Calculated properties

DFT (PBEsol) predicts that a $\mathrm{Ge_{Si}}$ center (site 1 of 3) in GaSr$_4$Si$_3$ in Pmm2 (1 in 12) has a density of states N(E) averaged over approximately E$_F$ ± 0.4 eV of 0.440 states/eV per atom. r²SCAN+rVV10 gives CuCoGaO4 in Imma (remark: not the ground state) a density of states N(E) averaged over approximately E$_F$ ± 0.4 eV of 0.296 states/eV per atom, a degree of spin polarisation around E$_F$ of -84.99 % and a maximum site-projected spin moment of 2.744 μ_B.